Computed values

BLiS₃Zn [#9] by r2SCAN, of the electrons alone, at long wavelengths → birefringence 0.149, refractive index 2.205